r²SCAN predicts that NiPdPt2Sc4 in R-3m has a density of states within about 0.2 eV of the Fermi level of 0.604 states/eV per atom.

r²SCAN predicts that Ni2PdSi2 in I4/mmm (at 4 gigapascals) has a density of states within about 0.2 eV of the Fermi level of 0.573 states/eV per atom.

LDA gives Al4CuRh in C2/m a volume of 13.7 Å³ per atom.

r²SCAN predicts that CuPd5 in P4/mmm has a volume of 14.4 Å³ per atom.